PBEsol gives Pd2Cu(110) surface (No. 139) (thickness t = 9.6 Å) a calculated bandgap energy of 0.00 eV.
HISS predicts that a (001) film of Co2Pt (about 11 Å thick) has a calculated bandgap energy of 0.00 eV.
HSEsol predicts that the (100) surface of SrGaN (P4/nmm) (3.8 Å film) has a calculated bandgap energy of 1.30 eV.
sX-LDA predicts that Na2ZrTeO6(11-20) surface (No. 148) (thickness t = 5.5 Å) has a calculated bandgap energy of 3.93 eV.
PBEsol gives TiMnO4 (No. 119) a calculated bandgap energy of 0.21 eV.
HISS predicts that InBiO2(10-10) surface (No. 166) (thickness t = 8.7 Å) has a calculated bandgap energy of 0.00 eV.
HSE03 predicts that FrLiHgSe2(100) surface (No. 119) (thickness t = 8.8 Å) has a calculated bandgap energy of 2.06 eV.
PBEsol+DMFT gives RhAl4Ge (No. 141) a calculated bandgap energy of 0.00 eV.
HSE06 gives Ni3Fe(0001) surface (No. 194) (thickness t = 6.0 Å) a calculated bandgap energy of 0.00 eV.
SCAN+rVV10 gives AgAl (No. 176) a calculated bandgap energy of 0.00 eV.
HSE06 predicts that Hg8MgCdSe8Te2 (No. 5) has a calculated bandgap energy of 0.21 eV.
HSE06 predicts that a (001) thin film of Ca4LaSe5 (~15 Å thick ({100} of the parent cubic lattice), outermost Ca replaced by Sr) has a calculated bandgap energy of 0.00 eV.